First-principles data

## gas-phase reaction InF3(C2H4) → InF3 + C2H4
a collision-limit estimate on r2SCAN-D4//PBE0-D3(BJ) results
remark: not checked against measurements
log10 of an upper bound on the high-pressure rate constant in s⁻¹ at 200 °C: 7.6
log10 of an upper bound on the high-pressure rate constant in s⁻¹ at 300 °C: 9.0
log10 of an upper bound on the high-pressure rate constant in s⁻¹ at 400 °C: 10.0

## gas-phase reaction ReCp(CO)2(PMe3) → ReCp(CO)(PMe3) + CO
a collision-limit estimate on PBE0-D3(BJ) results
remark: not checked against measurements; a ground state's spin is unsure
log10 of an upper bound on the high-pressure rate constant in s⁻¹ at 200 °C: -17.6
log10 of an upper bound on the high-pressure rate constant in s⁻¹ at 300 °C: -11.3
log10 of an upper bound on the high-pressure rate constant in s⁻¹ at 400 °C: -6.9

## gas-phase reaction GaCl2(acac) → GaCl(acac) + Cl, acac: acetylacetonato
a collision-limit estimate on r2SCAN-D4//PBE0-D3(BJ) results
remark: not checked against measurements
log10 of an upper bound on the high-pressure rate constant in s⁻¹ at 200 °C: -30.2
log10 of an upper bound on the high-pressure rate constant in s⁻¹ at 300 °C: -21.9
log10 of an upper bound on the high-pressure rate constant in s⁻¹ at 400 °C: -16.1

## the gas-phase reaction HfCl3(StBu) → HfCl3 + StBu
a collision-limit estimate on ωB97M-V//PBE0-D3(BJ) results
remark: not checked against measurements
log10 of an upper bound on the high-pressure rate constant in s⁻¹ at 200 °C: -22.4
log10 of an upper bound on the high-pressure rate constant in s⁻¹ at 300 °C: -15.1
log10 of an upper bound on the high-pressure rate constant in s⁻¹ at 400 °C: -10.0

## gas-phase reaction Sc(NiPr2)3 → Sc(NiPr2)2 + NiPr2
a collision-limit estimate on ωB97M(2)//PBE0-D3(BJ) results
remark: not checked against measurements
log10 of an upper bound on the high-pressure rate constant in s⁻¹ at 200 °C: -20.5
log10 of an upper bound on the high-pressure rate constant in s⁻¹ at 300 °C: -13.1
log10 of an upper bound on the high-pressure rate constant in s⁻¹ at 400 °C: -8.0

## gas-phase reaction AuCl(C2Me2) → AuCl + butyne, C2Me2: 2-butyne, butyne: 2-butyne
a collision-limit estimate on CCSD(T)//PBE0-D3(BJ) results
remark: not checked against measurements
log10 of an upper bound on the high-pressure rate constant in s⁻¹ at 200 °C: -4.3
log10 of an upper bound on the high-pressure rate constant in s⁻¹ at 300 °C: -0.6
log10 of an upper bound on the high-pressure rate constant in s⁻¹ at 400 °C: 2.1

## gas-phase reaction BCl2(iPr-amd) → BCl2 + iPr-amd, iPr-amd: N,N'-diisopropylacetamidinato
a collision-limit estimate on r2SCAN-D4//PBE0-D3(BJ) results
remark: not checked against measurements
log10 of an upper bound on the high-pressure rate constant in s⁻¹ at 200 °C: -33.1
log10 of an upper bound on the high-pressure rate constant in s⁻¹ at 300 °C: -23.7
log10 of an upper bound on the high-pressure rate constant in s⁻¹ at 400 °C: -17.1

## the gas-phase reaction Mo(PhEt)(CO)3 → Mo(PhEt)(CO)2 + CO, PhEt: ethylbenzene
a collision-limit estimate on PBE0-D3(BJ) results
remark: not checked against measurements
log10 of an upper bound on the high-pressure rate constant in s⁻¹ at 200 °C: -7.6
log10 of an upper bound on the high-pressure rate constant in s⁻¹ at 300 °C: -3.1
log10 of an upper bound on the high-pressure rate constant in s⁻¹ at 400 °C: 0.1

## gas-phase reaction InH2(OH) → InH(OH) + H
a collision-limit estimate on CCSD(T)//PBE0-D3(BJ) results
remark: not checked against measurements
log10 of an upper bound on the high-pressure rate constant in s⁻¹ at 200 °C: -15.7
log10 of an upper bound on the high-pressure rate constant in s⁻¹ at 300 °C: -10.1
log10 of an upper bound on the high-pressure rate constant in s⁻¹ at 400 °C: -6.1

## gas-phase reaction TiCl3(OSiH3) → TiCl3 + OSiH3
a collision-limit estimate on ωB97M-V//PBE0-D3(BJ) results
remark: not checked against measurements; unsure, as CCSD(T) disagrees
log10 of an upper bound on the high-pressure rate constant in s⁻¹ at 200 °C: -29.0
log10 of an upper bound on the high-pressure rate constant in s⁻¹ at 300 °C: -20.6
log10 of an upper bound on the high-pressure rate constant in s⁻¹ at 400 °C: -14.8

## the gas-phase reaction In(iPr-amd) → In + iPr-amd, iPr-amd: N,N'-diisopropylacetamidinato
a collision-limit estimate on CCSD(T)//PBE0-D3(BJ) results
remark: not checked against measurements; spin-orbit coupling is treated only roughly
log10 of an upper bound on the high-pressure rate constant in s⁻¹ at 200 °C: -18.8
log10 of an upper bound on the high-pressure rate constant in s⁻¹ at 300 °C: -12.6
log10 of an upper bound on the high-pressure rate constant in s⁻¹ at 400 °C: -8.2

## gas-phase reaction Si(tBu)F3 → SiF3 + tBu
a collision-limit estimate on r2SCAN-D4//PBE0-D3(BJ) results
remark: not checked against measurements
log10 of an upper bound on the high-pressure rate constant in s⁻¹ at 200 °C: -17.6
log10 of an upper bound on the high-pressure rate constant in s⁻¹ at 300 °C: -11.0
log10 of an upper bound on the high-pressure rate constant in s⁻¹ at 400 °C: -6.4